First-principles data

| Compound | Case | Method | Remark | Median diffusion activation energy ED (5 cells, maximum along the most favourable pathway through the glass, measured from the most stable site) [eV] |
|---|---|---|---|---|
| Al2SiO5 (amorphous) | one Ar atom | rev-vdW-DF2 on r²SCAN+rVV10 geometries | not checked against measurements; a learned potential made the glass; in some cells counted from a lower form of the glass | 3.26 |